r²SCAN+rVV10 run on AgBiS2 (P-3m1) finished: magnetic moment per atom = 0.00 μB/atom
r2SCAN run on triclinic CrMg2N3 (P-1, No. 2) finished: magnetic moment per atom = 0.17 μB/atom
r2SCAN run on orthorhombic GaSiHSe (Pnma, No. 62) finished: magnetic moment per atom = 0.00 μB/atom
r²SCAN+rVV10 run on Cs3TeF (Pm-3m) finished: magnetic moment per atom = 0.00 μB/atom
r²SCANh run on monoclinic Al15Ga16Si2As31 (Cm, No. 8) finished: magnetic moment per atom = 0.00 μB/atom
r2SCAN run on Hf3RhB5 (Cmcm) (remark: the magnetic order is undecided) finished: magnetic moment per atom = 0.04 μB/atom
r2SCAN run on triclinic Pt3AgF16 (P-1, No. 2) (remark: the magnetic order is undecided) finished: magnetic moment per atom = 0.15 μB/atom
r2SCAN run on tetragonal Ga2Os3As5 (I4/mmm, No. 139) finished: magnetic moment per atom = 0.00 μB/atom
r²SCAN+rVV10 run on tetragonal In4K5I9 (I4/mmm, No. 139) finished: magnetic moment per atom = 0.00 μB/atom
r²SCAN+rVV10 run on hexagonal magnesium boronitride finished: magnetic moment per atom = 0.00 μB/atom
r²SCAN+rVV10 run on orthorhombic Sr12AgTl11Br24Cl12 (Imm2, No. 44) finished: magnetic moment per atom = 0.00 μB/atom
r2SCAN run on hexagonal Tc3Re (P63/mmc, No. 194) finished: magnetic moment per atom = 0.00 μB/atom
r²SCAN+rVV10 run on orthorhombic TcBTeO8 (C2221, No. 20) finished: magnetic moment per atom = 0.00 μB/atom
r2SCAN run on rhombohedral CoInGa2B4O12 (R-3, No. 148) finished: magnetic moment per atom = 0.00 μB/atom
r2SCAN run on hexagonal Rh6LaGeAs3 (P-6m2, No. 187) finished: magnetic moment per atom = 0.00 μB/atom
r2SCAN run on hexagonal SnPtAc (P-62m, No. 189) finished: magnetic moment per atom = 0.00 μB/atom
r2SCAN run on triclinic Cr8HgPb7O32 (P1, No. 1) finished: magnetic moment per atom = 0.00 μB/atom
r²SCAN+rVV10 run on LiLaC (P4/mmm) finished: magnetic moment per atom = 0.22 μB/atom
PBEsol run on trigonal Hg2Ti9C6F4 (P-31m, No. 162) finished: magnetic moment per atom = 0.00 μB/atom
r2SCAN run on orthorhombic Ru2Ni8PrLa (C222, No. 21) (remark: 4f moments left out) finished: magnetic moment per atom = 0.51 μB/atom
r2SCAN run on V5Pd51In8 (I4mm) (remark: the magnetic order is undecided) finished: magnetic moment per atom = 0.03 μB/atom
r2SCAN run on GaNbO4 (C2/m) finished: magnetic moment per atom = 0.00 μB/atom
r²SCAN+rVV10 run on tetragonal Na2BH4Br (I41/a, No. 88) finished: magnetic moment per atom = 0.00 μB/atom
HSE06 run on triclinic SnAl7Mn3TlTe16 (P1, No. 1) finished: magnetic moment per atom = 0.46 μB/atom
r2SCAN run on CaY15In15SiO48 (P1) finished: magnetic moment per atom = 0.00 μB/atom
r2SCAN run on cubic Sc2BeSe4 (Fd-3m, No. 227) finished: magnetic moment per atom = 0.00 μB/atom
r2SCAN run on rhombohedral In2SiB6O12 (R-3, No. 148) finished: magnetic moment per atom = 0.00 μB/atom
r²SCAN+D4 run on monoclinic LaGeSe4 (P21/m, No. 11) finished: magnetic moment per atom = 0.00 μB/atom
r2SCAN run on HfZr3N2 (P-3m1) (remark: the magnetic order is undecided) finished: magnetic moment per atom = 0.13 μB/atom
r2SCAN run on rhombohedral ScGdO2 (R-3m, No. 166) finished: magnetic moment per atom = 0.00 μB/atom
r²SCAN+rVV10 run on Cs3Sr2Ni8Ge8 (P4/mmm) finished: magnetic moment per atom = 0.00 μB/atom
r²SCAN+rVV10 run on monoclinic Be2HgTe3 (Cc, No. 9) finished: magnetic moment per atom = 0.00 μB/atom